With DFT (r2SCAN), we obtain for Y6MoO12 (R-3) (+3% shear strain between [11-20] and [1-100]) a mean NN distance of 2.092 Å, a minimum first-shell distance around O of 1.924 Å and a first-shell O bond distance (max.) of 2.290 Å.

With DFT-PBEsol, we obtain for RbLiSe (P4/nmm) (on the lattice of KLiSe) a mean NN distance of 2.834 Å and a ⟨d⟩ from the Rb site to its 9 NNs of 3.348 Å.

Calculations on Zr₄CN (Cmmm) ((010) biaxial strain, ε_∥ = +2%, ε_⊥ = 0) with DFT (r2SCAN) yield a mean NN distance of 2.310 Å, a minimum first-shell distance around Zr of 2.289 Å and a first-shell Zr bond distance (max.) of 2.341 Å.

With DFT (r2SCAN), we obtain for CaCd2GeSi (I4mm) (on the lattice of CaAg2GeSi) a mean NN distance of 2.603 Å and a ⟨d⟩ from the Cd site to its 4 NNs of 2.636 Å.